Computed values

We ran r2SCAN+SOC on a neutral Rh interstitial (Rhᵢ) in Sr₂LaRh [Cm, monoclinic] (36-atom cell) and found that its density of states within about 0.4 eV of the Fermi level is 0.713 states/eV per atom. When an Ag substitutional on Cu (AgCu) in Pt₂CuAl [P4/mmm, tetragonal] (1 in 8) is calculated with r2SCAN+rVV10, the density of states within about 0.4 eV of the Fermi level is 0.205 states/eV per atom. We ran HSE06 hybrid DFT on Ca substituting for Nb in A15 Nb3Si [Pm-3n] (1 in 24) and found that its density of states within about 0.4 eV of the Fermi level is 0.697 states/eV per atom. We ran MS0 on MgZrRhNi [F4̄3m, cubic] and found that its density of states within about 0.4 eV of the Fermi level is 0.640 states/eV per atom. When MnFe2Si [Fm-3m] is calculated with r2SCAN meta-GGA, the density of states within about 0.4 eV of the Fermi level is 0.732 states/eV per atom, the spin polarisation near the Fermi level is 93.40 % and the largest spin moment on one atom is 2.841 μB. We ran HSE06 hybrid DFT on Hf₈Ni₄As₃P [Cm, monoclinic] and found that its density of states within about 0.4 eV of the Fermi level is 0.424 states/eV per atom and its energy of mixing from Hf2NiP and Hf2NiAs in the P21/m structure is 1.939 meV/atom. When a neutral Sc vacancy (14-fold site) in Sc3Rh7P4 [C2/m] (28-atom cell) is calculated with HSE06 hybrid DFT, the density of states within about 0.4 eV of the Fermi level is 0.356 states/eV per atom. We ran DFT (PBEsol) on an Ir substitutional on Co (IrCo) (site 2 of 3) in Co₅Cu₂Al₇ [P4/mmm, tetragonal] (20% Ir) (remark: doubtful: the cells may be in different spin or electronic states, so their differences needn't come from the stated change) and found that its density of states within about 0.4 eV of the Fermi level is 0.390 states/eV per atom. When TiAl2 [Cmmm] is calculated with rev-vdW-DF2, the density of states within about 0.4 eV of the Fermi level is 0.483 states/eV per atom. We ran WC on a substitutional Pt impurity (PtCu) (site 1 of 2) in Cu [C2/m, monoclinic] (1 in 27) and found that its density of states within about 0.4 eV of the Fermi level is 0.269 states/eV per atom. When Sc₆As₂S [C2/m, monoclinic] is calculated with r2SCAN+rVV10, the density of states within about 0.4 eV of the Fermi level is 0.828 states/eV per atom. We ran DFT (PBEsol) on ordered Ta₀.₂₅Nb₀.₇₅Ni [I4mm, tetragonal] and found that its density of states within about 0.4 eV of the Fermi level is 0.676 states/eV per atom, its shear modulus (Hill average) is 64.69 GPa, its Young's modulus (Hill average) is 176.4 GPa, its highest zone-centre vibration of the computed cell is 246.1 cm⁻¹, its energy of mixing from TaNi and NbNi in the P4/nmm structure is 0.040 meV/atom and its Poisson's ratio (Hill average) is 0.363.